Computed values

compound; case; method; remark; result
bare Si(100), with buckled dimers (p(2×2)); Cl atom (bonded to Al, and to Si of the surface) of intact adsorbed AlMe2Cl, coverage 0.85 per nm²; PBEsol ΔSCF on r²SCAN+rVV10 geometries; "not checked against measurements; partly dissociated, with a bond stretched by over 18%; at best metastable, as a reacted form is lower"; core-level Cl 2p3/2 binding-energy shift (relative to Cl bonded to Al in gaseous AlMe2Cl) -0.85 eV
bare α-Al2O3 (0001) substrate; Cl atom (bonded to Al of the surface) of reacted Si2Cl6 (split into Cl5Si2 (on Al and O) and Cl (on Al)), adsorbate coverage of 0.73 per nm²; PBEsol ΔSCF on r²SCAN+rVV10 geometries; "not checked against measurements; other products may be lower"; Cl 2p3/2 binding energy minus that of Cl bonded to Si in gaseous Si2Cl6 -2.74 eV
dehydrated amorphous SiO2 with strained, exposed Si sites and 1.4 free OH/nm²; Cl atom (bonded to Mo, and to Si of the surface) of intact adsorbed MoOCl4, adsorbate coverage of 0.69 per nm²; r²SCAN ΔSCF on r²SCAN+rVV10 geometries; "not checked against measurements; one small patch, and a learned potential made the glass; the surface is metastable, as it has a lower form; at best metastable, as a reacted form is lower"; "Cl 2p3/2 binding energy minus that of Cl bonded to Mo in gaseous MoOCl4 0.47 eV; initial-state Cl 2p3/2 chemical shift referenced to Mo-bonded Cl in the free MoOCl4 molecule 0.95 eV; core-hole screening part of the Cl 2p3/2 CLS relative to Cl bonded to Mo in an isolated MoOCl4 molecule -0.48 eV"
clean Ir(111); Cl atom (bonded to Mo) of intact adsorbed MoOCl4, adsorbate coverage of 0.98 per nm²; RPBE ΔSCF on r²SCAN+rVV10 geometries; "not checked against measurements; partly dissociated, with a bond stretched by over 18%; at best metastable, as a reacted form is lower; a charge-transfer final state, so the main line may lie higher"; Cl 2p3/2 BE shift (after adding the work function of the surface without adsorbates, reference: Cl attached to Mo in MoOCl4 vapor) -2.61 eV
clean Cu(111); Cl atom (bonded to 3 Cu of the surface) of reacted SiMeCl3 (split into CH3Cl2Si (on Cu) and Cl (on Cu)), adsorbate coverage of 1.14 per nm²; RPBE ΔSCF on r²SCAN+rVV10 geometries; "not checked against measurements; other products may be lower"; core-level Cl 2p3/2 binding-energy shift (relative to Cl bonded to Si in gaseous SiMeCl3, after adding the adsorbate-free surface's work function) -3.22 eV
bare NiAl (110) substrate; "Cl atom (in Cl3Ge; bonded to Ge, and to Al of the surface; one of 2 alike) of reacted GeCl4 (split into Cl3Ge (on Al and Ni) and Cl (on Al and Ni)), adsorbate coverage of 1.08 per nm²"; r²SCAN ΔSCF on r²SCAN+rVV10 geometries; "not checked against measurements; other products may be lower"; "Cl 2p3/2 BE shift (after adding the work function of the surface without adsorbates, reference: Cl attached to Ge in GeCl4 vapor) -2.98 eV; ΔBE_initial(Cl 2p3/2) vs. Cl bonded to Ge in GeCl4(g), with Φ of the adsorbate-free surface added -0.23 eV; final-state component ΔE_final of the Cl 2p3/2 shift from Cl bonded to Ge in GeCl4 gas, after addition of the work function of the surface without adsorbate -2.75 eV"
clean Mo(110); "Cl atom (bonded to 3 Mo of the surface; one of 2 alike) of reacted AlCl3 (split into AlCl (on Mo) and 2 × Cl (on Mo)), adsorbate coverage of 0.89 per nm²"; r²SCAN ΔSCF on r²SCAN+rVV10 geometries; "not checked against measurements; other products may be lower"; "Cl 2p3/2 BE shift (after adding the work function of the surface without adsorbates, reference: Cl attached to Al in AlCl3 vapor) -2.38 eV; ΔBE_initial(Cl 2p3/2) vs. Cl bonded to Al in AlCl3(g), with Φ of the adsorbate-free surface added 1.03 eV; final-state component ΔE_final of the Cl 2p3/2 shift from Cl bonded to Al in AlCl3 gas, after addition of the work function of the surface without adsorbate -3.41 eV"
clean (010) face of orthorhombic NiSi (Pnma, shortest axis b); Cl atom (bonded to B, and to Ni of the surface) of intact adsorbed BCl3, adsorbate coverage of 0.89 per nm²; r²SCAN ΔSCF on r²SCAN+rVV10 geometries; "not checked against measurements; the thin slab distorts; the surface is metastable, as it has a lower form; at best metastable, as a reacted form is lower"; "Cl 2p3/2 BE shift (after adding the work function of the surface without adsorbates, reference: Cl attached to B in BCl3 vapor) -2.93 eV; ΔBE_initial(Cl 2p3/2) vs. Cl bonded to B in BCl3(g), with Φ of the adsorbate-free surface added -0.05 eV; final-state component ΔE_final of the Cl 2p3/2 shift from Cl bonded to B in BCl3 gas, after addition of the work function of the surface without adsorbate -2.88 eV"
bare monoclinic ZrO2(-111); Cl atom (bonded to Zr of the surface) of reacted Si2Cl6 (split into Cl4Si2 (on O and Zr) and 2 × Cl (on Zr)), coverage 0.75 per nm²; HSE06 ΔSCF on r²SCAN+rVV10 geometries; "not checked against measurements; other products may be lower"; Cl 2p3/2 binding energy minus that of Cl bonded to Si in gaseous Si2Cl6 -3.44 eV
bare a-InGaZnO4; "Cl atom (bonded to Si; Cl-Si 2.08 Å) of intact adsorbed SiCl4, adsorbate coverage of 0.86 per nm²"; HSE06 ΔSCF on r²SCAN+rVV10 geometries; "not checked against measurements; one small patch, and a learned potential made the glass; at best metastable, as a reacted form is lower"; Cl 2p3/2 binding energy minus that of Cl bonded to Si in gaseous SiCl4 -1.97 eV
F-terminated monoclinic HfO2(001) (7.6 bridging F/nm²); "Cl atom (bonded to Hf, and to Hf of the surface; one of 2 alike) of intact adsorbed HfCl4, adsorbate coverage of 0.95 per nm²"; PBEsol ΔSCF on r²SCAN+rVV10 geometries; "not checked against measurements; one of several forms of this termination; the surface is metastable, as it has a lower form"; Cl 2p3/2 binding energy minus that of Cl bonded to Hf in gaseous HfCl4 -1.41 eV
bare β-Si3N4(0001); "Cl atom (in BCl2; bonded to B, and to Si of the surface) of reacted BCl3 (split into BCl2 (on N and Si) and Cl (on Si)), coverage 0.67 per nm²"; r²SCAN ΔSCF on r²SCAN+rVV10 geometries; "not checked against measurements; the surface is metastable, as it has a lower form; other products may be lower"; "Cl 2p3/2 binding energy minus that of Cl bonded to B in gaseous BCl3 0.02 eV; initial-state Cl 2p3/2 chemical shift referenced to B-bonded Cl in the free BCl3 molecule 1.80 eV; core-hole screening part of the Cl 2p3/2 CLS relative to Cl bonded to B in an isolated BCl3 molecule -1.78 eV"
bare TiO2 anatase (101) surface; "Cl atom (in ClMoO2; bonded to Mo, and to Ti of the surface) of the adsorbed product of the step MoO2Cl2 → MoO2Cl* + Cl*, adsorbate coverage of 0.86 per nm²"; r²SCAN ΔSCF on r²SCAN+rVV10 geometries; "not checked against measurements; the product may have lower forms"; "Cl 2p3/2 binding energy minus that of Cl bonded to Mo in gaseous MoO2Cl2 -1.40 eV; initial-state Cl 2p3/2 chemical shift referenced to Mo-bonded Cl in the free MoO2Cl2 molecule 0.01 eV; core-hole screening part of the Cl 2p3/2 CLS relative to Cl bonded to Mo in an isolated MoO2Cl2 molecule -1.41 eV"
AlN(0001) surface with 3/4 of the topmost Al atoms terminated by NH2 and the remaining 1/4 by NH3; "Cl atom (bonded to Al of the surface; accepting 4 H bonds from N) of reacted Si2Cl6 (split into Cl5H2NSi2 (with NH2 from the slab, with no bond to the surface) and Cl (on Al)), adsorbate coverage of 1.00 per nm²"; r²SCAN ΔSCF on r²SCAN+rVV10 geometries; "not checked against measurements; the slab has an unscreened polarization field; other products may be lower"; "Cl 2p3/2 binding energy minus that of Cl bonded to Si in gaseous Si2Cl6 -3.50 eV; initial-state Cl 2p3/2 chemical shift referenced to Si-bonded Cl in the free Si2Cl6 molecule -2.22 eV; core-hole screening part of the Cl 2p3/2 CLS relative to Cl bonded to Si in an isolated Si2Cl6 molecule -1.28 eV"
bare rutile SnO2(110); "Cl atom (in ClMoO2; bonded to Mo, and to Sn of the surface) of the adsorbed product of the step MoO2Cl2 → MoO2Cl* + Cl*, coverage 0.78 per nm²"; HSE06 ΔSCF on r²SCAN+rVV10 geometries; "not checked against measurements; the product may have lower forms"; Cl 2p3/2 binding energy minus that of Cl bonded to Mo in gaseous MoO2Cl2 -0.96 eV
fluorinated wurtzite ZnO(10-10), with 11.9 F per nm²; "Cl atom (in Cl3Hf; bonded to Hf, and to 2 Zn of the surface) of reacted HfCl4 (split into Cl3Hf (on F, O and Zn) and Cl (on Zn)), adsorbate coverage of 0.75 per nm²"; PBEsol ΔSCF on r²SCAN+rVV10 geometries; "not checked against measurements; the surface is metastable, as it has a lower form; other products may be lower"; Cl 2p3/2 binding energy minus that of Cl bonded to Hf in gaseous HfCl4 -0.25 eV
bare Ru(0001); "Cl atom (in AlCl2; bonded to Al, and to Ru of the surface) of reacted AlCl3 (split into AlCl2 (on Ru) and Cl (on Ru)), coverage 0.99 per nm²"; RPBE ΔSCF on r²SCAN+rVV10 geometries; "not checked against measurements; other products may be lower"; Cl 2p3/2 BE shift (after adding the work function of the surface without adsorbates, reference: Cl attached to Al in AlCl3 vapor) -2.91 eV
clean CoSi2(111) with the surface stacking sequence Si/Co/Si; "Cl atom (in Cl2Si; bonded to Si; one of 2 alike) of reacted SiHCl3 (split into Cl2Si (on Co and Si), H (on Si) and Cl (on Co and Si)), adsorbate coverage of 0.91 per nm²"; PBEsol ΔSCF on r²SCAN+rVV10 geometries; "not checked against measurements; other products may be lower"; Cl 2p3/2 BE shift (after adding the work function of the surface without adsorbates, reference: Cl attached to Si in SiHCl3 vapor) -2.21 eV
bare GaAs (110) substrate; Cl atom (bonded to Ga of the surface) of reacted HCl (split into Cl (on Ga) and H (on As)), adsorbate coverage of 0.74 per nm²; HSE06 ΔSCF on r²SCAN+rVV10 geometries; "not checked against measurements; other products may be lower"; Cl 2p3/2 binding energy minus that of Cl bonded to H in gaseous HCl -4.80 eV
bare Co(0001); Cl atom (bonded to 3 Co of the surface) of reacted MoCl5 (split into Cl4Mo (on Co) and Cl (on Co)), coverage 1.19 per nm²; r²SCAN ΔSCF on r²SCAN+rVV10 geometries; "not checked against measurements; other products may be lower"; "Cl 2p3/2 BE shift (after adding the work function of the surface without adsorbates, reference: Cl attached to H in HCl vapor) -3.88 eV; ΔBE_initial(Cl 2p3/2) vs. Cl bonded to H in HCl(g), with Φ of the adsorbate-free surface added 0.50 eV; final-state component ΔE_final of the Cl 2p3/2 shift from Cl bonded to H in HCl gas, after addition of the work function of the surface without adsorbate -4.38 eV"
clean Rh(111); "Cl atom (in Cl2Si; bonded to Si) of reacted SiH2Cl2 (split into Cl2Si (on Rh) and 2 × H (on Rh)), adsorbate coverage of 1.01 per nm²"; RPBE ΔSCF on r²SCAN+rVV10 geometries; "not checked against measurements; other products may be lower"; Cl 2p3/2 BE shift (after adding the work function of the surface without adsorbates, reference: Cl attached to Si in SiH2Cl2 vapor) -2.44 eV
bare RuAl (110) substrate; "Cl atom (bonded to Nb, and to Ru of the surface; one of 4 alike) of intact adsorbed NbCl5, adsorbate coverage of 1.00 per nm²"; RPBE ΔSCF on r²SCAN+rVV10 geometries; "not checked against measurements; at best metastable, as a reacted form is lower"; Cl 2p3/2 core-electron binding energy (CEBE) shift vs. isolated NbCl5 (Cl attached to Nb, 2.27 Å from the adjacent heavy atom), with the work function of the surface without adsorbate added -2.80 eV
surface-hydroxylated bixbyite-structured In2O3(111) bearing 3.4 bridge-bonded OH per nm²; "Cl atom (in Cl3Hf; bonded to Hf; one of 3 alike) of the adsorbed product of the step O-H* + HfCl4 → O-HfCl3* + HCl, adsorbate coverage of 0.56 per nm²"; HSE06 ΔSCF on r²SCAN+rVV10 geometries; "not checked against measurements; the product may have lower forms"; Cl 2p3/2 binding energy minus that of Cl bonded to Hf in gaseous HfCl4 -3.03 eV
La2O3(0001) (hexagonal, hydroxylated, 10.0 OH/nm²); "Cl atom (in Cl3Hf; bonded to Hf, and to La of the surface; accepting 2 H bonds from O; one of 2 alike) of the adsorbed product of the step O-H* + HfCl4 → O-HfCl3* + HCl, adsorbate coverage of 0.83 per nm²"; HSE06 ΔSCF on r²SCAN+rVV10 geometries; "not checked against measurements; one of several forms of this termination; the surface is metastable, as it has a lower form; the product may have lower forms; a little less sure, as it converged slowly"; Cl 2p3/2 binding energy minus that of Cl bonded to Hf in gaseous HfCl4 -3.80 eV